DFT results

compound & space group & theory & shear modulus (Hill average) [GPa] & Young's modulus (Hill average) [GPa] & elastic constant C11 [GPa] & elastic constant C12 [GPa] & elastic constant C13 [GPa] & elastic constant C33 [GPa] \\
\hline
Li2BaSiO4 (barium lithium orthosilicate) & I-42m & SevenNet-l3i5 (machine-learned potential) & 34.30 & 89.80 & 125.9 & 70.03 & 50.90 & 113.9 \\
NiTa3 & P4/mmm & PET-OMat-S (machine-learned potential) & 43.85 & 122.3 & 237.4 & 206.5 & 144.9 & 271.1 \\